DFT results

Q: What does PBEsol give for a (100)-oriented tetragonal CoNbGe₂ surface (space group P4/nmm, tetragonal) (3.7 Å thick film)?
A: The surface energy per unit area is 1.8 J m-2.

Task: estimate the LDA result for a (110)-oriented tetragonal ScNi₂Zn surface (space group P4/mmm, tetragonal) (8.8 Å thick film).
Answer: work function 4.1 eV

Q: What does MS-B86bl give for a substitutional Al impurity at the Si site (next to 3 Ge, 2 Si and 5 W) in orthorhombic W₄Ge₃Si₅ (space group Amm2, orthorhombic) (doped with 20% aluminum)?
A: The electronic density of states near the Fermi level (within about 0.4 eV) is 0.249 states/eV per atom.

Q: What does SCAN+rVV10 give for a neutral S-on-Se antisite defect (site 3 of 3) in monoclinic CdZn₅S₃Se₃ (space group Cm, monoclinic) (36-atom supercell, referenced to the pure elements) (remark: doubtful: it includes the strain energy of another functional's geometry)?
A: The formation enthalpy is -0.3 eV.